Simulation summary

FeCoP (space group P4/nmm) by DFT-r2SCAN -> net moment 0.00 μB per atom
Zr2CoRh (space group Pmc21) by DFT-r2SCAN -> net moment 0.00 μB per atom